According to r²SCAN, Mg1 Pt4 Ti3 (Pmma, No. 51) has a mean Bader basin volume (Mg) of 5.1 Å³, a mean Bader basin volume (Ti) of 9.8 Å³ and a mean Bader basin volume (Pt) of 22.4 Å³. At the r²SCAN level, Hf6PdGa2 (P-62m) shows a mean Bader basin volume (Hf) of 18.1 Å³, a mean Bader basin volume (Pd) of 23.8 Å³ and a mean Bader basin volume (Ga) of 22.9 Å³. At the r²SCAN level, Cs1 Li1 Mo3 O10 (Pnma, No. 62) shows a mean Bader basin volume (Cs) of 35.2 Å³, a mean Bader basin volume (Li) of 3.3 Å³, a mean Bader basin volume (Mo) of 9.2 Å³ and a mean Bader basin volume (O) of 15.8 Å³. According to r²SCAN, Au4 In1 Si3 Sr2 (P4̄m2, No. 115) has a mean Bader basin volume (Sr) of 18.2 Å³, a mean Bader basin volume (Au) of 25.5 Å³, a mean Bader basin volume (In) of 20.0 Å³ and a mean Bader basin volume (Si) of 17.5 Å³. At the r²SCAN level, C1 Ni2 Si1 U1 (Cmcm, No. 63) shows a mean Bader basin volume (U) of 17.7 Å³, a mean Bader basin volume (Ni) of 12.0 Å³, a mean Bader basin volume (Si) of 13.0 Å³ and a mean Bader basin volume (C) of 10.7 Å³. According to r²SCAN, PtAg2Au6 (C2/m) has a mean Bader basin volume (Pt) of 17.4 Å³, a mean Bader basin volume (Ag) of 15.4 Å³ and a mean Bader basin volume (Au) of 17.7 Å³. According to r²SCAN, ZnAl2S4 (I-42m) has a mean Bader basin volume (Zn) of 13.0 Å³, a mean Bader basin volume (Al) of 5.3 Å³ and a mean Bader basin volume (S) of 30.3 Å³. According to r²SCAN, B2 Co5 Ni1 Sc2 (P4/mbm, No. 127) has a mean Bader basin volume (Sc) of 9.3 Å³, a mean Bader basin volume (Co) of 12.2 Å³, a mean Bader basin volume (Ni) of 12.6 Å³ and a mean Bader basin volume (B) of 8.4 Å³. According to r²SCAN, Au1 Ga1 S2 (Pc, No. 7) has a mean Bader basin volume (Au) of 25.1 Å³, a mean Bader basin volume (Ga) of 13.0 Å³ and a mean Bader basin volume (S) of 25.3 Å³. According to r²SCAN, Ba1 Mg2 Pt2 (I4/mmm, No. 139) has a mean Bader basin volume (Ba) of 25.4 Å³, a mean Bader basin volume (Mg) of 6.9 Å³ and a mean Bader basin volume (Pt) of 37.3 Å³. According to r²SCAN, Ni1 Sr1 Zn1 (P6̄m2, No. 187) has a mean Bader basin volume (Sr) of 20.0 Å³, a mean Bader basin volume (Ni) of 23.8 Å³ and a mean Bader basin volume (Zn) of 22.9 Å³. At the r²SCAN level, Cu1 Ni6 Zn5 (Immm, No. 71) shows a mean Bader basin volume (Ni) of 11.8 Å³, a mean Bader basin volume (Cu) of 11.2 Å³ and a mean Bader basin volume (Zn) of 11.0 Å³. According to r²SCAN, Al5 Rh4 Zr1 (P4/mmm, No. 123) has a mean Bader basin volume (Zr) of 17.2 Å³, a mean Bader basin volume (Rh) of 22.2 Å³ and a mean Bader basin volume (Al) of 7.5 Å³. According to r²SCAN, Al1 Ni16 Sr2 (R3m, No. 160) has a mean Bader basin volume (Sr) of 15.9 Å³, a mean Bader basin volume (Ni) of 13.0 Å³ and a mean Bader basin volume (Al) of 6.0 Å³. At the r²SCAN level, Y2Ir3Ge (R-3m) shows a mean Bader basin volume (Y) of 14.1 Å³, a mean Bader basin volume (Ir) of 21.4 Å³ and a mean Bader basin volume (Ge) of 14.5 Å³. At the r²SCAN level, Sc3GaB4 (Pmmm) shows a mean Bader basin volume (Sc) of 10.1 Å³, a mean Bader basin volume (Ga) of 21.2 Å³ and a mean Bader basin volume (B) of 11.2 Å³.